Calculated properties

DD-PBE0 on HSE06 geometries gives the complex formed by substitutional zinc and substitutional arsenic (Zn_Si–As_Si) in Si-I (charge +1, spin 1, about C3v symmetry, nucleus: Si with 4 Si at 2.35 to 2.36 Å, 5.95 Å from the atom with the most spin, mean of 3 alike) (remark: the ground state is unsure; probably depends on the cell's size; the isotropic part lacks core polarization) an A_iso(²⁹Si) of -2.61 MHz and an A_dip(²⁹Si) (A∥ = A_iso + 2A_dip) of -1.67 MHz.

hybrid DFT (HSE06) predicts that the complex formed by a silicon monovacancy and a chlorine-on-carbon substitution (V_Si–Cl_C) in 4H-SiC (4H polytype, charge +2, spin 3/2, on the hexagonal site of Si and the quasi-cubic site of C, about Cs symmetry, nucleus: Si with 4 C at 1.85 to 1.90 Å, 1.85 Å from the atom with the most spin, mean of 2 alike) (remark: a state with opposed spins is lower; the ground state is unsure; the isotropic part lacks core polarization) has an A_iso(²⁹Si) of 11.1 MHz and an A_dip(²⁹Si) (A∥ = A_iso + 2A_dip) of -0.13 MHz.

hybrid DFT (HSE06) predicts that a silicon monovacancy (V_Si) in alpha-quartz SiO2 (space group P3221) (charge -3, spin 1/2, about C1 symmetry, nucleus: Si with 4 O at 1.57 to 1.66 Å, 3.75 Å from the atom with the most spin) (remark: HSE06, which gave the structure, may spread the hole too far; the isotropic part lacks core polarization) has an A_iso(²⁹Si) of -26.9 MHz and an A_dip(²⁹Si) (A∥ = A_iso + 2A_dip) of -4.52 MHz.

DD-PBE0 on HSE06 geometries gives a manganese-on-silicon substitution (Mn_Si) in β-Si3N4 (charge +1, spin 1, about Cs symmetry, nucleus: Si with 4 N at 1.72 to 1.76 Å, 3.09 Å from the atom with the most spin, mean of 2 alike) (remark: the isotropic part lacks core polarization) an A_iso(²⁹Si) of -7.00 MHz and an A_dip(²⁹Si) (A∥ = A_iso + 2A_dip) of -0.91 MHz.